Calculated properties

fluorinated monoclinic HfO₂(1̄11) surface with 18.3 F atoms per nm², one impact of a neutral 50 eV Ne atom, normal incidence, impact parameter 1.14 Å to F (1.0 Å above the top) and 1.30 Å to Hf (0.5 Å below the top), slab at 0 K, at the instant of peak force on the projectile
functional: r2SCAN+rVV10 on r2SCAN geometries
remark: not checked against measurements; one trajectory, not a mean
potential energy (relative to the slab at rest and the projectile far away): 22.87 eV

α-cristobalite SiO2(101) with 4.9 single silanols per nm², after adding 2.5 HCl per nm², one impact of a neutral 25 eV Ar atom, incident along the normal, on a line that passes 1.64 Å from O 0.3 Å below the top and 1.97 Å from H at the top, slab at 0 K, at the moment of the greatest force on the projectile
functional: DFT-r2SCAN
remark: not checked against measurements; one trajectory, not a mean
potential energy (relative to the slab at rest and the projectile far away): 13.55 eV

clean Si(100)-p(2×2) asymmetric-dimer surface after addition of 10.2 Cl/nm², one impact of a neutral 35 eV Ar atom, normally incident, offset 0.1 Å from the centre of the widest interatomic gap at the top, straight-line path 0.29 Å from the Cl 1.1 Å below the top and 0.60 Å from the Si 3.0 Å below the top, T_s = 0 K, at maximum projectile force
functional: PBEsol on r2SCAN geometries
remark: not checked against measurements; one trajectory, not a mean
potential energy (relative to the slab at rest and the projectile far away): 17.20 eV